DFT results

r2SCAN+rVV10 predicts that KRh2Sb2 in Pnma, #62 has a formation energy of -0.41 eV per atom.